Q: What does PET-OMat-S (machine-learned potential) give for Fe2Pd5 in C2/c, no. 15?
A: The shear modulus (Hill average) is 49.93 GPa, the Young's modulus (Hill average) is 134.4 GPa, the Poisson's ratio (Hill average) is 0.345, the longitudinal speed of sound in a polycrystal is 4.498 km/s, the transverse speed of sound in a polycrystal is 2.186 km/s and the elastic Debye temperature is 299.1 K.